Calculated properties

DFT (r2SCAN) predicts that monoclinic Y₃PtGe₃ [C2/m] has an elastic constant (C46) of 8.1 GPa. r2SCAN+rVV10 shifted to the HSE06 gap predicts that C5H11ClN4O [P21] has an onset of direct absorption at 1 per μm of 5.56 eV, a calculated onset above band gap of 0.24 eV, an onset of direct absorption at 10 per μm of 6.56 eV, a direct absorption at 589 nm of 0.00 per μm and an efficiency of an ideal solar cell 0.5 μm thick by direct absorption of 0.0 %. DFT (r2SCAN) predicts that Co2Al3 [I4/mmm] has a bulk modulus of 161 GPa. r2SCAN+rVV10 predicts that Rb3Sm2TmTe6 [C2/m] has a volume of 37.2 Å³ per atom. r2SCAN+rVV10 gives tetragonal Y₄SbSe₃ [I4/mmm] a bulk modulus of 80 GPa. DFT (r2SCAN) predicts that monoclinic NiV₂Se₄ [C2/m] has a largest spin moment within a sphere of 1.83 μB. DFT (r2SCAN) gives orthorhombic Ag₂PSe₄ [Cmcm] an absorption of a small sphere in water (400 to 700 nm) of 5.6 μm²/μm³ and an absorption of a small sphere in water (700 to 1350 nm) of 13 μm²/μm³. r2SCAN+U predicts that Sr3Fe2Ge3O12 [Ia-3d] has a field gradient Vzz (Sr) of -6.83 ×10²¹ V/m², a field gradient's asymmetry (Sr) of 0.49, a quadrupole coupling size (Sr) of 50.3 MHz, a highest NQR line (Sr) of 8.23 MHz, a field gradient Vzz (Fe) of 3.22 ×10²¹ V/m² and a field gradient's asymmetry (Fe) of 0.00. r2SCAN+U gives triclinic Na₂CrTi₃(PO₄)₆ [P1] an other spins edge below the valence band top of 0.03 eV and an other spins edge above the conduction band bottom of 1.87 eV. DFT (r2SCAN) predicts that orthorhombic Sc₂Cu₃Ga [Fmmm] has a plasma frequency of 4.36 eV, a rms Fermi velocity of 4.32 ×10⁵ m/s, a resistivity times mean free path of 12.3 ×10⁻¹⁶ Ω m², a lowest plasma frequency of 3.81 eV, a highest plasma frequency of 5.23 eV and a resistivity times mean free path along best axis of 8.91 ×10⁻¹⁶ Ω m². DFT (r2SCAN) predicts that Ca2PF [Pmmn] has a mean Bader basin volume (Ca) of 14.0 Å³, a mean Bader basin volume (P) of 40.6 Å³ and a mean Bader basin volume (F) of 16.3 Å³. DFT (r2SCAN) predicts that trigonal Pd₆S [P3̄1c] has a bulk modulus of 154 GPa. DFT (r2SCAN) predicts that tetragonal LaCuSbO [P4/nmm] has a permittivity at 633 nm (ε1) of 5.8 and a permittivity at 633 nm (ε2) of 1.7. DFT (r2SCAN) predicts that Ag3O2(SeO4) [Cmc21] has a field gradient Vzz (Se) of 2.10 ×10²¹ V/m² and a field gradient's asymmetry (Se) of 0.64. DFT (r2SCAN) predicts that monoclinic CaCuZn [C2/m] has an absorption of a small sphere in water (400 to 700 nm) of 24 μm²/μm³ and an absorption of a small sphere in water (700 to 1350 nm) of 4.8 μm²/μm³. DFT (r2SCAN) predicts that tetragonal Ca₂Sc₂Sb₂O [I4/mmm] has a calculated band gap with spin-orbit coupling of 0.00 eV. r2SCAN+rVV10 gives monoclinic K₂Pb₂Te₂Se [C2/m] an energy of formation of -0.77 eV per atom. DFT (r2SCAN) predicts that monoclinic K₂Np₃VO₁₂ [C2/m] has an effective density of valence states at 300 K of 1.1e+20 per cm³, a distance to the next valence band of its spin of 0.76 eV and a distance to the valence top of the other spin of 0.94 eV. DFT (r2SCAN) predicts that Nd2Mn3Sb4S12 [P-1] has an electron density of states mass of 0.89 m_e, an effective density of conduction states at 300 K of 2.1e+19 per cm³, a distance to the next conduction band of its spin of 0.01 eV, a hole mass of 2.5 m_e, a hole density of states mass of 3.2 m_e and an effective density of valence states at 300 K of 1.4e+20 per cm³. r2SCAN+rVV10 predicts that C6H6NNaO3S [P21/c] has a mean Bader charge (Na) of 0.90 e, a mean Bader charge (C) of 0.02 e, a mean Bader charge (O) of -1.43 e, a mean Bader charge (N) of -1.27 e, a mean Bader charge (H) of 0.19 e and a mean Bader charge (S) of 3.39 e. r2SCAN+rVV10 predicts that triclinic C₁₆H₁₇N₃O₂ [P1̄] has a mean electron mass of 2.80 electron masses. DFT (r2SCAN) gives LaMgPH2 [P4mm] a distance to the next valence band of 0.00 eV. DFT (r2SCAN) gives LaMnPt2 [R-3m] a largest spin moment within a sphere of 4.01 μB. DFT (r2SCAN) gives hexagonal Zr₂BiP [P6₃/mmc] a field gradient Vzz (Zr) of -1.41 ×10²¹ V/m², a field gradient's asymmetry (Zr) of 0.00, a quadrupole coupling size (Zr) of 6.01 MHz, a highest NQR line (Zr) of 1.80 MHz, a field gradient Vzz (Bi) of -16.2 ×10²¹ V/m² and a field gradient's asymmetry (Bi) of 0.00. r2SCAN+U predicts that monoclinic Fe₃V(PO₄)₄ [Pm] has an elastic constant (C44) of 57.7 GPa, an elastic constant (C55) of 45.7 GPa, an elastic constant (C66) of 42.9 GPa, an elastic constant (C15) of 0.3 GPa, an elastic constant (C25) of 0.1 GPa and an elastic constant (C35) of -3.6 GPa. DFT (r2SCAN) gives tetragonal Pd₂Cu₃ [P4/mmm] a nearest neighbours (Cu–Cu) of 2.47 Å and a nearest neighbours (Pd–Cu) of 2.57 Å. DFT (r2SCAN) predicts that hexagonal CaPtAs [P6̄m2] has a volume of 21.4 Å³ per atom. r2SCAN+rVV10 shifted to the HSE06 gap gives monoclinic C₆H₄S₄ [P2₁/c] a refractive index at 589 nm (along b) of 1.89, a refractive index at 589 nm (at 19° from a) of 2.36 and a refractive index at 589 nm (at 57° from c) of 2.43. DFT (r2SCAN) gives triclinic Li₂BiS₃ [P1̄] an energy of formation of -0.90 eV per atom. r2SCAN+rVV10 predicts that Rb5CuAs2 [P63/mmc] has an electrons per atom (filled shells, Rb 4p) of 6.0, a band centre from the valence band top (filled shells, Rb 4p) of -12.56 eV, an electrons per atom (filled shells, Cu 3d) of 9.8, a band centre from the valence band top (filled shells, Cu 3d) of -2.09 eV, an electrons per atom (filled shells, As 4s) of 1.8 and a band centre from the valence band top (filled shells, As 4s) of -9.31 eV. r2SCAN+U gives Ag2FeCrO4 [P-3m1] an electrons per atom (filled shells, O 2p) of 5.1 and a band centre from the valence band top (filled shells, O 2p) of -3.89 eV. r2SCAN+rVV10 predicts that rhombohedral HgSnCl₂ [R3̄m] has a mean Bader basin volume (Hg) of 44.8 Å³, a mean Bader basin volume (Sn) of 22.3 Å³ and a mean Bader basin volume (Cl) of 31.3 Å³.